Within r²SCAN, NaLiTa2N4 (space group R-3m) is found to have a calculated minimum direct band gap of 2.24 eV. Tl<sub>4</sub>UO<sub>5</sub> (space group I4/m, no. 87) was studied in HSE06, where its calculated minimum direct band gap equals 2.77 eV.